DFT results

scalar-relativistic PBE0 gives a pair of neutral Ne and Bi atoms in vacuum (lowest state found, E(AB) − E(A) − E(B)) (remark: not checked against measurements; lacks spin-orbit coupling, which matters here) an energy relative to the separated atoms at R = 2.6 Å of 0.452 eV, an energy relative to the separated atoms at R = 2.8 Å of 0.242 eV, an energy relative to the separated atoms at R = 3 Å of 0.127 eV, an energy relative to the separated atoms at R = 3.25 Å of 0.054 eV and an energy relative to the separated atoms at R = 3.5 Å of 0.021 eV.
r2SCAN with HSE06 band edges + a polaron self-interaction correction gives C_Ge in argutite (germanium oxide) (remark: the host's gap may be too narrow; the carriers probably lie mostly on the host's atoms) a (+/0) thermodynamic transition level above the valence band edge of 1.16 eV and a (+/0) thermodynamic transition level below the conduction band edge of 2.59 eV.